First-principles data

1. LiCu (space group P4/nmm, tetragonal): DFT (r2SCAN) crystal density 4.49 g/cm3, signed distance to the hull of all other phases (positive above) 24 meV/atom, energy of cohesion 2.71 eV atom⁻¹, Fermi-level density of states 0.27 per eV per atom
2. SrSnCl<sub>4</sub> (space group Pmc2<sub>1</sub>, orthorhombic): hybrid DFT (HSE06) calculated min. direct gap 4.27 eV